{"compound": "P diffusion along the coincidence interface of Ru(0001) with O-terminated α-quartz SiO2(0001)", "system": "13:4 heterointerface supercell, azimuthal angle 13.9°, misfit strain of -0.9% and -0.9% accommodated in SiO2", "method": "r2SCAN", "remark": "this method missed its lab check; an idealized interface", "activation energy for migration of the P–vacancy pair on Ru sites along [2-1-10] [eV]": 2.58, "activation energy for migration of the P–vacancy pair on Ru sites along [01-10] [eV]": 2.58, "phosphorus interstitial or interstitialcy migration barrier in the [2-1-10] direction [eV]": 2.67, "phosphorus interstitial or interstitialcy migration barrier in the [01-10] direction [eV]": 2.67}